First-principles data

LiCdPuO5 (space group C2/c) was studied in r2SCAN+U, where its dNN(Pu–O) equals 1.82 Å, its dNN(Li–O) equals 1.94 Å and its dNN(Cd–O) equals 2.09 Å.

TaNi4Zn5 (space group P4/mmm) was studied in DFT (r2SCAN), where its spectral extent of optical hyperbolicity equals 0.00 eV and its average interband dielectric loss factor ε″ over the 800–2500 nm band equals 42.